Simulation summary

one Ir atom incorporated in the a-SiC:H network with 42% H, q = 0, cell-to-cell mean | DFT (r2SCAN) (remark: the glass is a bond-switching model; charge or spin leaves the guest in some cells) | total magnetization at the starting point of the migration path: 1 Bohr magnetons | minimum Ir–neighbour separation at the beginning of the migration path: 1.97 Å | strain energy of the glass in the initial state of migration: 3.55 eV
the reaction HCOOH* → HCO* + OH* on Ir(211) precovered with 1.6 hfac per nm², 1.82 nm² cell, hfac: hexafluoroacetylacetonate | rev-vdW-DF2 (remark: not checked against measurements) | reaction energy at infinite separation of the adsorbed species: -0.54 eV
hydroxylated bixbyite Y₂O₃(111) with 3.1 bridging OH nm⁻², reaction OH* + MeOH → OMe* + H2O (surface group's replacement), 1.94 nm² surface cell | r2SCAN+rVV10 | highest occupied level of the slab relative to the vacuum level before the reaction: -5.14 eV | lowest unoccupied energy level of the starting slab with respect to vacuum: -1.28 eV | out-of-plane dipole moment change per cell from the starting surface to the transition state (outward positive): 0.05 e Å
Mo3Al (Pm-3n), Cr migration by the vacancy mechanism, on Mo's site, paired with a vacancy of Mo, rich limits set by the pure elements or spontaneous vacancies, ignoring other compounds | PBEsol on r2SCAN geometries (remark: the same calculation in r2SCAN missed its lab check; an upper bound; diffusion in real samples may be far faster) | Ea for diffusion, equilibrium cv, Mo-rich: 6.46 eV | Ea for diffusion, equilibrium cv, Al-rich: 6.14 eV
Mo–O bond-breaking reaction in the etching of MoO₃ by aqueous HF₂⁻ with NH₄⁺, modeled by the MoO₂(OH)-OMoO₂OH cluster, 3 more waters included explicitly, 1 mol dm⁻³ etchant with its components already associated, metal first takes up the new ligand | PBE0-D3(BJ)/SMD//B3LYP-D4 (remark: this method missed its lab check; includes the metal's uptake of water; the metal may hold too few waters; forms with a further bridge, which can be much lower, were left out) | ΔG of the reactant complex vs. separated reactants (25 °C): -2.5 kJ/mol | ΔG(separated reactants → intermediate) at 25 °C, with the bond still intact and a new ligand other than water on the metal: -28.4 kJ/mol | ΔG of the product complex vs. separated reactants (25 °C): 0.6 kJ/mol
(1̄11)-oriented monoclinic HfO₂ after surface hydroxylation (2.3 × 10¹⁴ terminal and 2.3 × 10¹⁴ bridging OH groups/cm²), surface Hf atom (bonded to 6 O, and to N of the adsorbate; 1.5 Å below the adsorbate-free surface's top heavy atom; one of 2 alike) beside intact adsorbed Al(NMe2)3, surface coverage 0.76 nm⁻² | PBEsol ΔSCF on r2SCAN+rVV10 geometries (remark: its lab check passed, but had no case like this; its calibration, in a metal, may not carry over; less sure, as electrons probably drifted into a level that the hole pulls down; less sure for a transition metal in a compound) | EB(Hf 4f7/2) (adsorbate-free surface E_vac = 0, calibrated to one experimental line): 21.00 eV
the reaction Si2H6* → 2 SiH3* on Mo(321) precovered with 6.3 Br per nm², 1.11 nm² cell | optB88-vdW//rev-vdW-DF2 (remark: the same calculation in rev-vdW-DF2 missed its lab check on clean surfaces' barriers; the barrier may be far too high, as the path may not begin at the reactant's lowest pose; the layer rearranges into a higher form than its reference, and a lower one may exist; only an estimate, as no saddle converged) | transition-state energy referenced to the vapour-phase reactant: -0.15 eV
C2H5OH on the adsorbate-free IrO₂(110) surface, coverage 0.83 × 10¹⁴ cm⁻², molecular state | rev-vdW-DF2 (remark: the same calculation in r2SCAN+rVV10 missed its lab check; the thin slab distorts; at best metastable, as a reacted form is lower in r2SCAN+rVV10) | adsorbate binding energy Eb (more negative = stronger binding): -2.28 eV
a shorted capacitor of tetragonal (P4mm) PbZr0.5Ti0.5O3 (001) between VN(001) electrodes, 17 cation planes thick, ending in PbO, ordered alloy, rock-salt VN strained to fit the film, abrupt single-domain model | PBEsol on r2SCAN+rVV10 geometries (remark: the same calculation in HSE06 missed its lab check; carriers spilled into the film in r2SCAN+rVV10, so barriers and fields reflect a pinned band edge, not the interface) | n-type Schottky barrier with polarisation pointing away from the interface: -0.13 eV | electron barrier height for polarization directed toward the interface: 0.43 eV | hole barrier height for polarization directed away from the interface: 2.52 eV | p-type SBH (polarization into the interface): 1.96 eV
alpha-cristobalite SiO₂ (101) surface carrying 4.9 × 10¹⁴ single silanols/cm², band of the O-H stretch of weakly hydrogen-bonded OH bonded to Si (the higher in wavenumber of 2 such; one mode per cell) at the reacting site after the step O-H* + BCl3 → O-BCl2* + HCl, 1.6 nm² supercell | r2SCAN+rVV10 (remark: not checked against measurements; the product may have lower forms) | infrared intensity per cell for polarization perpendicular to the surface: 1.9 km/mol
hexagonal La2O3 (P-3m1), F on O's site, on the O site with 6 La neighbours at a mean 2.73 Å, net spin 0 μB at charge +1 and 1 μB at charge 0 | DFT (r2SCAN) (remark: such energies were too low in their lab check) | optical ionization energy (vertical) for electron detrapping from charge 0: 0.87 eV
the reaction C2* → 2 C* on Si-terminated HfSi(210) (axes b < c < a) | harmonic transition-state theory on rev-vdW-DF2 (remark: this method missed its lab check on barriers; the surface itself rearranges; the saddle has no imaginary mode on a rigid slab) | log10 of the site-normalized backward rate constant in s⁻¹ at unit coverages, 300 °C: 6.2
a-GaZnO (Ga:Zn = 1:2), O atom (bonded to 2 Ga and 1 Zn at 1.86 to 1.98 Å), non-defective cell, melt-quench realization 4 | LAK on r2SCAN geometries (remark: such values missed their lab check; a learned potential made the glass) | ¹⁷O C_Q: 3.93 MHz
zircon-type hafnium orthosilicate, P_Si-N_O complex, charge 0, Cs symmetry, local vibrational mode: the highest of 2, mainly a stretch of P-N | RPBE at r2SCAN's lattice (remark: its lab check passed, but had no case like this) | ω_harm: 1198 1/cm
gas-phase reaction Hf(CH3CH(CH3)O)4 + SiH3NHSiH3 → Hf(CH3CH(CH3)O)3(N(SiH3)2) + CH3CH(CH3)OH, second reactant: a molecular model of an imide bridge; surface modeled: silicon nitride | transition-state theory with Eckart tunneling on ωB97M-V//ωB97X-D3(BJ) (remark: not checked against measurements; overstated, as the saddle lies below the reactants) | common logarithm of the high-pressure limiting rate coefficient in cm³ molecule⁻¹ s⁻¹ at 100 °C: -17.9 | common logarithm of the high-pressure limiting rate coefficient in cm³ molecule⁻¹ s⁻¹ at 200 °C: -17.9 | common logarithm of the high-pressure limiting rate coefficient in cm³ molecule⁻¹ s⁻¹ at 300 °C: -17.8 | common logarithm of the high-pressure limiting rate coefficient in cm³ molecule⁻¹ s⁻¹ at 400 °C: -17.7
reaction Si3H8* → SiH3SiHSiH3* + H* on Si-terminated MnP-type RhSi(011) (axes b < a < c) precovered with 4.4 PF3 per nm², 1.58 nm² surface supercell | harmonic transition-state theory on optB88-vdW//rev-vdW-DF2 (remark: the same calculation in rev-vdW-DF2 missed its lab check on clean surfaces' barriers; it may split as it lands) | log₁₀ of the forward rate constant kf (s⁻¹) at 200 °C: 4.1 | log₁₀ of the forward rate constant kf (s⁻¹) at 300 °C: 5.2 | log₁₀ of the forward rate constant kf (s⁻¹) at 400 °C: 6.0
wurtzite AlN (P63mc), Mg on Al's site next to a vacancy of N, charge -1, spin 1/2, about Cs symmetry, nucleus: N with 4 Al at 1.88 to 1.90 Å, 1.9 Å from the atom with the most spin, mean of 2 alike | DD-PBE0 on HSE06 geometries | isotropic ¹⁴N hfcc: 12.7 MHz | dipolar hyperfine coupling T of ¹⁴N (A∥ = A_iso + 2T): 1.13 MHz | ¹⁴N nuclear quadrupole coupling constant: 0.13 MHz | net spin within the atom's Voronoi cell: 0.025 electrons
Si dangling bond (backed by one Ge, one O and one Si) near the interface of HfO₂/SiO₂ on Si₀.₇₅Ge₀.₂₅(001) strained to Si, 0.6 Å into the Si0.75Ge0.25 from interface 1, the upper (001) face of Si0.75Ge0.25 against SiO2, total charge +1, reaction: Si-H → bare Si + H on a nearby anion | DFT (r2SCAN) (remark: one path at one site in one model; the end is hardly a minimum; the same calculation in HSE06 missed its lab check) | backward barrier: 0.00 eV
otherwise hydrogen-terminated diamond(111), reaction SiH2(g) → SiH2* (addition to dangling bonds; the Si atom bridges the two sites) at two neighbouring top atoms (bare C and bare C), surface cell area 0.88 nm² | ωB97M-V//r2SCAN+rVV10 (remark: not checked against measurements; a structure isn't fully relaxed; its electronic state is in doubt; one of the step's bonds has already formed) | precursor-state adsorption energy before reaction (negative = bound): -2.71 eV
substitutional C on an O site with added H near the amorphous Al₂O₃/amorphous InGaZnO₄ interface, 3.5 Å into the a-InGaZnO₄ from interface 2 | hybrid DFT (HSE06) (remark: one site in one model; a metastable level; the glass itself may hold the carrier; includes a wider rearrangement of the stack; an unsure charge correction; this method missed its lab check) | (+2/+1) charge transition level above the a-InGaZnO₄ VBM: 2.16 eV
molybdenum disilicide (#139), bound H–vacancy pair, with the vacancy on the Mo site,, Mo vacancy creation plus H insertion beside 1 Si, chemical potentials set by H₂ gas and pure molybdenum | r2SCAN+rVV10 on rescaled r2SCAN geometries (remark: not checked against measurements; vacancy energies converge slowly with the cell's size in this crystal) | dissolution energy neglecting zero-point vibrations: 4.62 eV | ZPE-corrected solution energy (ZPE from r2SCAN): 4.67 eV
reaction in which ClO⁻ in water oxidizes the silicon–silicon bond of the Si model cluster SiHF₂-SiH₃, 3 extra explicit H2O, [etchant] = 1 M, multistep oxidation pathway | ωB97M-V/SMD//B3LYP-D4 (remark: this method missed its lab check; the change with temperature is unreliable; another path, with a much lower barrier, may be taken instead; a deeper minimum may come first, from which it would be higher; rough, as its top isn't a saddle; only the oxidant's O transfer was searched, and its Cl transfer may be much faster) | overall free-energy barrier ΔG‡ (80 °C, largest climb from the reactants or any earlier minimum): 43.5 kJ/mol | log10 of the pseudo-first-order Eyring rate constant per bond in s⁻¹ at 80 °C and 1 mol/L etchant: 6.4
Al-doped ferroelectric orthorhombic ZrO₂ (Pca2_1) with 12.5% of the cations substituted, the dopants clustered on neighboring sites and charge-compensating vacancies on 3.12% of the O sites, Zr₂₈Al₄O₆₂ cell, zero applied stress, homogeneous P reversal with polar → spacer and spacer → polar layer transformation | DFT (r2SCAN) (remark: not checked against measurements) | ferroelectric switching barrier: 28.4 meV per formula unit | E_reversed − E_initial (dopants fixed in place): 25.3 meV per formula unit | Psp (half the switching charge along c): 39.3 μC cm⁻²
V_O–2F complex near the o-Hf₀.₅Zr₀.₅O₂(100)/a-Al₂O₃ interface, 0.0 Å into the a-Al₂O₃ from interface 1 | hybrid DFT (HSE06) (remark: one site in one model; a metastable level; includes a wider rearrangement of the stack; involves a charge at which the stack's own anions bond to each other; this method missed its lab check) | Et − EV (+2/+1, o-Hf₀.₅Zr₀.₅O₂): 1.73 eV
a-InGaZnO (In:Ga:Zn = 3:1:1), O atom (bonded to 1 In, 1 Ga and 1 Zn at 1.82 to 2.21 Å), non-defective cell, melt-quench realization 7 | LAK on r2SCAN geometries (remark: such values missed their lab check; a learned potential made the glass) | ¹⁷O C_Q: -4.31 MHz
TaC (Fm-3m), free-standing 0.63 nm thick (110) film, 4 atomic layers | DFT (r2SCAN) | electronic density of states at the Fermi energy, N(EF): 0.327 states/(eV atom)
isolated Au adatom on monolayer WSe₂ under 3% biaxial tensile strain | r2SCAN+rVV10 (remark: this method missed its lab check on barriers) | adatom migration barrier for hopping in the most favorable direction: 0.018 eV
wurtzite AlN with Mg on 8.33% of the cation sites and Sn on 8.33% of the cation sites, stress-free, one quasi-random Al40Mg4Sn4N48 cell, uniform polarization reversal through the layered hexagonal structure | r2SCAN+rVV10 (remark: this method missed its lab check; real films switch at far lower fields) | intrinsic coercive field for forward switching, from the steepest slope of the energy path: 27.5 MV/cm | backward intrinsic coercive field (maximum-slope estimate from the switching path): 26.8 MV/cm
the reaction Ru(cymene)(chd)* → Ru(chd)* + cymene* on Ru(10-15) precovered with 5.9 CO per nm², 1.69 nm² cell, chd: 1,3-cyclohexadiene, cymene: p-cymene | harmonic transition-state theory on optB88-vdW//rev-vdW-DF2 (remark: the same calculation in rev-vdW-DF2 missed its lab check on clean surfaces' barriers; an adsorbate's ring lies on the surface, and has nearly left its metal; the barrier may be too high, as the path starts above the reactants' lowest state; only an estimate, as no saddle converged; may be too fast, as any rise to the separated fragments isn't counted) | log₁₀ of the forward rate constant kf (s⁻¹) at 200 °C: -3.1 | log₁₀ of the forward rate constant kf (s⁻¹) at 300 °C: -0.2 | log₁₀ of the forward rate constant kf (s⁻¹) at 400 °C: 1.8
gaseous Si(SiMe3)F2, name: difluoro(trimethylsilyl)silicon | binary-encounter-Bethe (BEB) theory on Hartree-Fock orbitals with an ωB97M-V threshold (remark: this method missed its lab check) | peak value of the total electron ionisation cross-section Q_ion: 15.9 Å²
an O vacancy with added 2 H near the interface of Al2O3 on GaN(0001), 4.8 Å into the amorphous Al2O3 from interface 1, the Ga face, (0001), of GaN against Al2O3 | TASK (remark: one site in one model; a metastable level in HSE06; the passivant doesn't stay bonded at the defect; a nearby site is lower; a lower state of another sort isn't counted; the same calculation in HSE06 missed its lab check) | +4/+3 trap level above the GaN valence band edge: 1.87 eV
a-InGaZnO (In:Ga:Zn = 1:4:1), O atom (neighbours Ga at 1.80 Å (which has 4 O), In at 2.03 Å (5 O)), melt-quench model no. 2, without defects, 1 eV smearing, energy calibration from the experimental ZnO peak position | r2SCAN with a full core hole (remark: not checked against measurements; a learned potential made the glass) | σ_peak (O K-edge absorption, 1st of 3 peaks): 0.96 Mb | peak absorption cross section at the oxygen K edge (2nd peak out of 3): 0.74 Mb | O K-edge absorption cross section at the 3rd of 3 peaks: 0.61 Mb